DFT results

crystal & symmetry & case & theory & remark & result \\
\hline
Si & - & Cᵢ-In_Si complex, charge 0, spin 1/2, about Cs symmetry, nucleus: C with 3 Si at 1.80 to 1.83 Å, part of the defect and with the most spin & r²SCAN on HSE06 geometries & sensitive to the k-mesh & Voronoi spin population of the atom 0.531 electrons \\
alpha-quartz O₂Si & - & P_O, charge 0, spin 1/2, about C1 symmetry, nucleus: P with 2 Si at 2.16 to 2.17 Å, part of the defect and with the most spin & PBEsol on HSE06 geometries & - & Voronoi spin population of the atom 0.753 electrons \\
zinc-blende SiGe & F-43m & interstitial C, an ordered alloy, charge -1, spin 1/2, about Cs symmetry, nucleus: C with 2 Si at 1.78 Å and 1 Ge at 1.88 Å, part of the defect, 1.88 Å from the atom with the most spin & HSE06 hybrid DFT & - & Voronoi spin population of the atom 0.017 electrons; integrated s spin density inside the atomic PAW sphere 0.001 electrons; PAW-sphere p spin population of the atom 0.006 electrons \\
4H-CSi & - & Va_C-Al_Si complex, 4H polytype, charge 0, spin 1/2, on the hexagonal site of C and the quasi-cubic site of Si, about Cs symmetry, nucleus: Si with 4 C at 1.88 to 1.89 Å, 6.27 Å from the atom with the most spin, mean of 2 alike & PBEsol on HSE06 geometries & - & Voronoi spin population of the atom 0.010 electrons \\
orthorhombic N₂OSi₂ & Cmc2₁ & Cu_Si, charge -1, spin 1, about C1 symmetry, nucleus: Si with 1 O at 1.63 Å and 3 N at 1.69 to 1.74 Å, 3.14 Å from the atom with the most spin & r²SCAN on HSE06 geometries & - & Voronoi spin population of the atom 0.004 electrons \\
monoclinic HfO₂ & - & Coᵢ, charge +1, spin 1, about Ci symmetry, nucleus: Hf with 7 O at 2.08 to 2.26 Å and 1 Co at 2.48 Å, 2.48 Å from the atom with the most spin, mean of 2 alike & HSE06 hybrid DFT & - & Voronoi spin population of the atom -0.026 electrons; PAW-sphere p spin population of the atom -0.001 electrons; atomic d spin population ρ_d (PAW sphere) -0.024 electrons \\